DFT results

| Compound | Space group | System | Functional | Remark | Result |
|---|---|---|---|---|---|
| BaHg2 | Imma | V_{Hg}^{×} center, periodic cell with 24 atoms | r²SCAN+SOC | - | electronic density of states near the Fermi level (within about 0.4 eV) 0.703 states/eV per atom |
| SrPb2F6 | Immm | (001) surface, 12.4 Å film | HLE16 | - | valence band maximum below the vacuum level 7.88 eV |
| Zr2VN2 | C2/m | (110) slab, 4.1 Å slab | r²SCAN+SOC | - | electronic density of states near the Fermi level (within about 0.2 eV) 0.530 states/eV per atom |
| alpha-Zn3BPO7 | - | Fe_{Zn} center (site 1 of 3), 1 out of 12 | HSE06 | doubtful: two programs disagree under PBEsol | calculated max. energy gap near E_F 3.251 eV |
| Al3B2As5 | Imm2 | (100) slab, 5.6 Å slab | HSE06 | - | surface energy γ 0.86 J/m² |
| Ca2ScAg3 | P4/mmm | neutral Ca vacancy, 24-atom cell | PBEsol | - | electronic density of states near the Fermi level (within about 0.4 eV) 0.727 states/eV per atom |
| Sr3Ca5 | Cmmm | Na substituting for Ca (site 2 of 3), 1 in 20 | optB88-vdW | - | electronic density of states near the Fermi level (within about 0.4 eV) 1.270 states/eV per atom |
| CaTiN2 | Pmmn | (100) slab, 3.6 Å slab | PBEsol | - | electron affinity χ 1.61 eV |